Simulation summary

[r²SCAN] W segregated at the Σ5 (210)[001] symmetric tilt grain boundary in fcc Cu, substituting for Cu 2.6 Å from the boundary plane, one solute atom per 0.86 nm² (remark: this method missed its lab check): segregation energy ΔE_seg from a bulk Cu substitutional site (negative if bound) = -0.19 eV